First-principles data

[PBE0] CuP2SbSe6 [P-31c]: theoretical smallest direct gap = 2.146 eV
[rev-vdW-DF2] PtMoTi2 [Fm-3m] (remark: without LO-TO splitting): highest zone-center phonon = 265 cm-1
[PBEsol+D3(BJ)] Bi2Se2Te, sheet, -1.5% biaxial strain in its plane: electron affinity = 4.4 eV
[revPBE] SnSe2 (tin(IV) selenide), sheet, isotropic in-plane strain of +1.2%: energy relative to the unstrained cell = 2.425 meV/atom, mean in-plane stress, positive in tension = 0.799 N/m
[GGA-PBE] TiHf2ZrSi4 [Pmm2]: formation energy = -0.5 eV/atom
[GGA-PBEsol] Ru2Sr3O5Br2 [I4/mmm], +3% equibiaxial strain in (001): density of states within about 0.4 eV of the Fermi level = 0.660 states/eV per atom, energy relative to the unstrained cell = 10.11 meV/atom, mean in-plane stress, positive in tension = 3.407 GPa
[WC] ZnSnPbCl6 [P312], on the lattice of CdSnPbCl6 (remark: doubtful): hole mass (harmonic mean over directions) = 0.708 m_e
[r²SCAN+rVV10] SnGeF8 [C2/m]: electron effective mass = 0.59 m_e
[PET-OMat-S (machine-learned potential)] Tl2CrMnCl6 [P4/mmm]: volume = 25 Å³/atom
[GGA-PBE] Zn4SeTe3 [P4mm] (remark: doubtful: it includes the strain energy of another functional's geometry): formation energy = -0.4 eV/atom
[HSE06@PBE] YAlO3 (yttrium monoaluminate) [Cc]: theoretical smallest direct gap = 5.343 eV
[LDA] Mg4SeTe3 [P3m1], -1.5% biaxial strain in the (0001) plane: volume = 30 Å³/atom
[GGA-PBEsol] W2MoS9 [Cmmm]: lowest optical phonon at the zone centre (negative if imaginary) = -134.3 cm⁻¹
[HSEsol] Al2GaScO6 [R3], (0001) in-plane biaxial strain of +4.5%, no out-of-plane cell relaxation: theoretical band gap = 4.7 eV
[MACE-MPA-0 (machine-learned potential)] NiIr2Ru [P3m1] (remark: without LO-TO splitting): highest zone-center phonon = 236 cm-1
[LDA] yavapaiite-type MoBaP2O8, -1% equibiaxial strain in (001) (remark: doubtful): density of states within about 0.4 eV of the Fermi level = 0.256 states/eV per atom, spin polarisation near the Fermi level = 92.56 %